Calculated properties

When a free-standing ZrO2 slab (parent phase: non-polar orthorhombic Pbcn, orientation: (001), cation layers: 8) (bare slab, Miller indices for a 5.0 × 5.6 × 5.2 Å cell) is calculated with r2SCAN on r2SCAN+rVV10 geometries (remark: not checked against measurements), the energy of the parent bulk crystal relative to the bulk monoclinic (P21/c) phase is 125.9 meV per cation.